First-principles data

At the PW91 level, the (100) surface of TiNbSi2 (space group Immm) (7.1 Å film) (remark: doubtful: it includes the strain energy of another functional's geometry) shows a surface energy σ of 1.9 J m⁻².
According to PET-MAD-S 1.6 (machine-learned potential), tin difluoride(001) (space group P41212, #92) (8.5 Å film) has a surface energy σ of 0.1 J m⁻².
At the LDA level, WGeSi(100) (space group I4mm, #107) (8.1 Å film) (remark: doubtful: it includes the strain energy of another functional's geometry) shows a surface energy σ of 2.6 J m⁻².
Experimentally, Ag (Fm-3m) has a mean surface energy of 1.12 J/m² (polycrystal). According to SCC-DFTB (tight binding), the (001) surface of Ag (space group Fm-3m) (8.1 Å film) has a surface energy σ of 1.2 J m⁻².
At the r²SCAN level, the (110) surface of LiBi (space group P4/mmm) (14.1 Å film) (remark: doubtful: it includes the strain energy of another functional's geometry) shows a surface energy σ of 0.4 J m⁻².
According to r²SCAN, SrSnP(100) (space group P4/nmm, #129) (4.3 Å film) (remark: doubtful: it includes the strain energy of another functional's geometry) has a surface energy σ of 0.7 J m⁻².
According to PBEsol, rock-salt sodium hydride(001) (7.2 Å film) has a surface energy σ of 0.2 J m⁻².
At the PBEsol level, ZrPtGe2(100) (space group Pmn21, #31) (6.1 Å film) shows a surface energy σ of 1.3 J m⁻².
At the PBE level, NbMnGe(10-10) (space group P-62m, #189) (11.0 Å film) (remark: doubtful: it includes the strain energy of another functional's geometry) shows a surface energy σ of 2.2 J m⁻².
According to optB86b-vdW, TaMo2(100) (space group Fmmm, #69) (9.5 Å film) (remark: doubtful: it includes the strain energy of another functional's geometry) has a surface energy σ of 3.7 J m⁻².
According to PBEsol, perovskite magnesium metagermanate(001) (5.0 Å film) has a surface energy σ of 1.3 J m⁻².
At the PET-MAD-S 1.6 (machine-learned potential) level, RhCuAl4(100) (space group I422, #97) (9.0 Å film) shows a surface energy σ of 1.7 J m⁻².
At the MACE-MPA-0 (machine-learned potential) level, CoPtSi2(001) (space group P21, #4) (4.8 Å film) shows a surface energy σ of 0.8 J m⁻².
According to MACE-MPA-0 (machine-learned potential), the (11-20) surface of TeO3 (space group R-3c) (7.6 Å film) has a surface energy σ of 0.9 J m⁻².
According to PBEsol, PtSnSe(001) (space group P213, #198) (12.7 Å film) (remark: doubtful: it includes the strain energy of another functional's geometry) has a surface energy σ of 0.9 J m⁻².
At the LDA level, the (100) surface of PtNiSi2 (space group Pmn21) (3.5 Å film) (remark: doubtful: it includes the strain energy of another functional's geometry) shows a surface energy σ of 1.9 J m⁻².
At the r²SCAN level, rutile-type calcium dibromide(001) (8.8 Å film) shows a surface energy σ of 0.3 J m⁻².
At the PET-OMat-S (machine-learned potential) level, the (11-20) surface of Al2AsSb (space group R3m) (10.6 Å film) shows a surface energy σ of 0.6 J m⁻².
At the LDA level, Ga3AlAs4(11-20) (space group P3m1, #156) (6.0 Å film) (remark: doubtful: it includes the strain energy of another functional's geometry) shows a surface energy σ of 0.8 J m⁻².
At the r²SCAN level, CoNiGeSi(010) (space group Pmc21, #26) (11.8 Å film) (remark: doubtful: it includes the strain energy of another functional's geometry) shows a surface energy σ of 2.1 J m⁻².
At the r²SCAN level, diniobium pentoxide(010) (space group Pmmn, #59) (19.3 Å film) shows a surface energy σ of 0.8 J m⁻².
At the AM05 level, the (11-20) surface of In5P4As (space group R3m) (6.4 Å film) (remark: doubtful: it includes the strain energy of another functional's geometry) shows a surface energy σ of 0.6 J m⁻².
According to PBEsol, the (100) surface of NbW2CN2 (space group C2) (6.1 Å film) has a surface energy σ of 3.5 J m⁻².
According to PBE, ZrTiN2(11-20) (space group P-6m2, #187) (6.1 Å film) (remark: doubtful: it includes the strain energy of another functional's geometry) has a surface energy σ of 2.4 J m⁻².
According to LDA, the (101) surface of LaRu2P2 (space group I4/mmm) (11.3 Å film) (remark: doubtful: it includes the strain energy of another functional's geometry) has a surface energy σ of 1.9 J m⁻².
According to PBE, B2AsSb(11-20) (space group R3m, #160) (7.1 Å film) (remark: doubtful: it includes the strain energy of another functional's geometry) has a surface energy σ of 1.2 J m⁻².
According to PBE+rVV10L, TiMo(100) (space group Cmmm, #65) (4.8 Å film) (remark: doubtful: it includes the strain energy of another functional's geometry) has a surface energy σ of 2.7 J m⁻².
At the LDA level, indium gallium zinc oxide(11-20) (space group R3m, #160) (6.6 Å film) shows a surface energy σ of 1.3 J m⁻².
At the MACE-MPA-0 (machine-learned potential) level, argentic oxide(101) (space group P42/mmc, #131) (5.6 Å film) shows a surface energy σ of 0.4 J m⁻².
At the LDA level, Cd3SeS2(110) (space group Cmc21, #36) (18.8 Å film) (remark: doubtful: it includes the strain energy of another functional's geometry) shows a surface energy σ of 0.4 J m⁻².
According to SevenNet-0 (machine-learned potential), α-PbO2-type tin(IV) oxide(001) (space group Pbcn, #60) (10.5 Å film) has a surface energy σ of 1.3 J m⁻².
At the LDA level, Ir2Co3(001) (space group Immm, #71) (19.4 Å film) (remark: doubtful: it includes the strain energy of another functional's geometry) shows a surface energy σ of 3.8 J m⁻².